Mg2NbO6Sc (space group Pmm2); SevenNet-0 (machine-learned potential); formation energy: -2.6 eV per atom
Bi2GeS2Te2 (space group I-4m2); GGA-PBE; formation energy: -0.1 eV per atom
PPbSY (space group P4/mmm); r2SCAN meta-GGA (remark: doubtful: it includes the strain energy of another functional's geometry); formation energy: -1.2 eV per atom
Ni4N (space group P-43m); DFT-LDA (remark: doubtful: it includes the strain energy of another functional's geometry); formation energy: 0.1 eV per atom
AgGaSeTe (space group P-6m2); PBE+D3(BJ); formation energy: 0.0 eV per atom
TiMoSi2 (space group Pmc21); PET-MAD-S 1.6 (machine-learned potential); formation energy: -0.5 eV per atom
silicon carbide (space group P63/mmc); DFT-LDA; formation energy: 0.5 eV per atom [experiment: SiC (β, F-43m): formation enthalpy -66.88 kJ/mol (298 K)]
AsBiMn2Na2 (space group P4mm); GGA-PBEsol; formation energy: -0.1 eV per atom